Simulation summary

[rev-vdW-DF2] atomic H adsorbed on Si-terminated PtSi(011) (axes b < a < c) precovered with 2.5 H per nm², 1.58 nm² cell: shortest adsorbate-to-substrate H–Si bond distance = 1.49 Å